Calculated properties

triclinic MgV5O10 in #2; r²SCAN; max. atomic moment: 1.36 μB; Js: 0.50 T; abs(P(EF)): 100 %; energy of the lowest non-ferromagnetic order relative to the ferromagnetic state: 10 meV per magnetic atom
cubic Ta6MoFe in #200; r²SCAN; max. atomic moment: 2.56 μB; Js: 0.00 T; abs(P(EF)): 0.00 %; energy of the lowest non-ferromagnetic order relative to the ferromagnetic state: -184 meV per magnetic atom